InN(11-20) on top of BP(111)B
functional: r²SCAN+rVV10
interface separation energy: 2.14 J m-2
shortest nearest-neighbor distance across the interface: 1.29 Å
interface dipole: -0.295 eV

Ni2Si(100) on top of V2GaC(0001)
functional: r²SCAN+rVV10
interface separation energy: 4.72 J m-2
shortest nearest-neighbor distance across the interface: 2.38 Å
ΔΦ (Ni2Si relative to V2GaC): -0.341 eV

Hf–InGaAs2(110) interface
functional: r²SCAN
interfacial energy: -0.851 J m-2

Sr2Nb5O9(001)/Th3P4(100) interface
functional: r²SCAN+rVV10 with HSE06 band edges
remark: this method failed a lab check: a barrier's change between two metals on one substrate
Schottky barrier Φn: 0.156 eV
Schottky barrier Φp: 0.391 eV

Cu(111)/Zr3N4(100) interface
functional: r²SCAN+rVV10 with HSE06 band edges
remark: this method failed a lab check: a barrier's change between two metals on one substrate
Schottky barrier Φn: 0.157 eV
Schottky barrier Φp: 1.80 eV

Rb2Se(110) on top of AlInP2(112) [zincblende (110)], fit 4
functional: r²SCAN+rVV10
interface separation energy: 0.585 J m-2
shortest nearest-neighbor distance across the interface: 2.37 Å
interface dipole: -2.46 eV

Rh2B (Pnma, No. 62)
functional: r²SCAN
total magnetic moment per atom: 0.0 Bohr magnetons per atom

FeSn2(100) on top of Al(111)
functional: r²SCAN+rVV10
interface separation energy: 2.65 J m-2
shortest nearest-neighbor distance across the interface: 2.41 Å
ΔΦ (FeSn2 relative to Al): -0.130 eV

Ca2AsI(10-11) on a CuGaSe2(110) substrate
functional: r²SCAN+rVV10 with HSE06 band edges
barrier height for holes going from Ca2AsI to CuGaSe2: 0.548 eV
barrier height for electrons going from CuGaSe2 to Ca2AsI: 1.29 eV

NaBr(100) on top of Xe(100)
functional: r²SCAN+rVV10
interface separation energy: 0.143 J m-2
shortest nearest-neighbor distance across the interface: 3.57 Å
interface dipole: 0.302 eV

tetragonal BaTiO3(110) on a MoO3(100) substrate
functional: r²SCAN+rVV10 with HSE06 band edges
barrier height for holes going from BaTiO3 to MoO3: 2.21 eV
barrier height for electrons going from MoO3 to BaTiO3: 2.29 eV

cubic ZrO2(111) on a SrV2O6(001) substrate, fit 3
functional: r²SCAN+rVV10 with HSE06 band edges
barrier height for holes going from ZrO2 to SrV2O6: 0.688 eV
barrier height for electrons going from SrV2O6 to ZrO2: 1.48 eV